Compound; Symmetry; Functional; E_f [eV/atom]
Ca2AlO4; I4/mmm; GGA-PBEsol; -2.79